DFT results

Hf$_{2}$N$_{2}$Po [C2/c] by HSEsol → volume 18.6 Å³ per atom
SrPH [R3m] by r²SCAN+rVV10 → volume 20.6 Å³ per atom
LuIrIn intermetallic [P$\bar{6}$2m] by r²SCAN → volume 20.4 Å³ per atom
lithium copper arsenide (Li$_{2}$CuAs) [P6$_{3}$/mmc] by rev-vdW-DF2 → volume 14.9 Å³ per atom
lithium iron arsenide (LiFe$_{5}$As$_{4}$) [C2/m] by r²SCAN → volume 14.8 Å³ per atom
W$_{9}$PoO$_{30}$ [P$\bar{1}$] by r²SCAN+U → volume 13.2 Å³ per atom
platinum silver phosphide (Pt$_{5}$AgP) [P4/mmm] by r²SCAN → volume 15.5 Å³ per atom
manganese aluminum germanide (MnAl$_{2}$Ge) [P4/nmm] by r²SCAN → volume 15.1 Å³ per atom
In$_{2}$SeS$_{2}$ [I4$_{1}$/amd] by r²SCAN → volume 24.6 Å³ per atom
Li3BaCaPN4 [P-1] by r²SCAN → volume 12.0 Å³ per atom
LiCuCdSiSe$_{4}$ [I$\bar{4}$] by HSEsol → volume 22.8 Å³ per atom
rubidium barium calcium hydride (Rb$_{2}$Ba$_{2}$Ca$_{3}$H$_{12}$) [R$\bar{3}$] by r²SCAN → volume 17.4 Å³ per atom
Pd$_{2}$RhSbTe$_{2}$ [Pnma] by r²SCAN → volume 21.0 Å³ per atom
Ba$_{7}$S$_{3}$F$_{8}$ [R$\bar{3}$m] by r²SCAN+rVV10 → volume 23.8 Å³ per atom
CsNaLiGaAs2 [Pbcm] by HSE06+D3 → volume 23.1 Å³ per atom
Bi$_{2}$TeS$_{2}$ [R3m] by r²SCAN+rVV10 → volume 28.8 Å³ per atom